DFT results

Within r2SCAN+DMFT at 600 K with a fixed double counting, NiNb6S8 in P-3 (double counting: fixed, bands: r2scan, kelvin: 600) is found to have a share of the density of states projected onto magnetic ions at the poorer gap edge in dynamical mean-field theory (0 if there is no gap or a wide band sets it) of 0.00 %.

Within HSE, orthorhombic Al2CrO5 in Cmcm, No. 63 is found to have a computed smallest valence-to-conduction band separation at the same k-point of 2.70 eV, a crystal density of 3.95 g cm⁻³ and an E_hull (compound itself excluded from the hull) of 56 meV atom⁻¹.